rVV10 run on trigonal Ga2Sn2Te5 [P-3m1, trigonal], in the Ge2Ga2Te5 lattice finished: calculated energy band gap = 0.0 eV
GGA-PBE run on Ni8GeSi7 [Pm], +2.4% uniaxial strain along [001] finished: length of lattice vector a = 5.271 angstrom, b = 3.279 angstrom, lattice parameter c = 11.57 angstrom, mass density = 6.133 g/cm^3, nearest-neighbor distance averaged over all atoms = 2.302 angstrom, minimum distance from Ge to its nearest neighbors = 2.356 angstrom